Calculated properties

Compound; Case; Functional; Remark; Solute-induced change in the work of separation per solute atom in the Rice-Wang model, solute on the Si₃N₄ side after fracture (negative = embrittling) [eV]
In at the coincidence interface of Ru(0001) with β-Si3N4(0001); one solute atom per 1.58 nm², matched at 25:3 surface cells, rotated by 30°, Si3N4 strained by 2.6% and 2.6%; RPBE; "the same calculation in r2SCAN missed its lab check; an idealized interface, with no sites tried inside the Si3N4; the fracture surfaces are metastable; includes a transfer of charge that parted faces wouldn't have"; -0.01